zincblende mercury(II) sulfide, substitutional Te on the S site, 1 in 16 by GGA-PBEsol → cell parameter a 5.927 Å, mean dopant–neighbour distance over the 4 closest atoms 2.767 Å, ΔV_atom/V_atom 1.984 %
2H-molybdenum(IV) selenide, substitutional Bi on the Mo site, under +3% of biaxial strain in the (0001) plane, 1 in 8 by PBE+D3(BJ) → cell parameter a 3.377 Å, c-axis length 12.58 Å, mean dopant–neighbour distance over the 6 closest atoms 2.766 Å, ΔV_atom/V_atom 0.076 %
MoReS3Se (P3m1), substitutional P on the Se site, under -3% of biaxial strain in the (0001) plane, 1 in 4 by PBE+D3(BJ) → cell parameter a 3.041 Å, c-axis length 12.48 Å, mean dopant–neighbour distance over the 3 closest atoms 2.451 Å, ΔV_atom/V_atom -1.097 %
face-centered cubic palladium, substitutional Cu impurity, 3.7% Cu by r²SCAN → cell parameter a 3.901 Å, mean dopant–neighbour distance over the 12 closest atoms 2.730 Å, ΔV_atom/V_atom -0.953 %